First-principles data

Within r2SCAN with HSE06 band edges, the point defect Ti(Nb) in Ba2Nb2O7 (No. 36) (at (0, 0.44, 0.99), Wyckoff 4a) (remark: further charges may be stable) is found to have an unpaired-spin count for q = +2 of 1 and an unpaired-spin count for q = -1 of 0.00.
Within r2SCAN+rVV10, the (111) facet of CsAuCl4 (No. 15) (Cl-terminated, with Cl, Cl, Cl and Cs beneath) is found to have a γ_surf of 0.14 J/m^2.